Calculations on Ta8NiSe (P4/nmm) with r2SCAN+rVV10 yield a net spin moment of 0.00 μB per atom.
With r2SCAN meta-GGA, we obtain for CdCuO6V2 (Immm) a net spin moment of 0.10 μB per atom.